Computed values

DFT (PBEsol) predicts that Cd2Ge2As3P (space group C2, no. 5) has a volume per atom of 24.2 Å³/atom.

optB88-vdW gives Ba3PtAu2As3 (space group R32, no. 155) a volume per atom of 27.8 Å³/atom.

hybrid DFT (HSE06) predicts that WMoN (space group P4/nmm, no. 129) has a volume per atom of 11.8 Å³/atom.

hybrid DFT (HSE06) gives ErRh2PtB (space group P4/mmm) a volume per atom of 14.7 Å³/atom.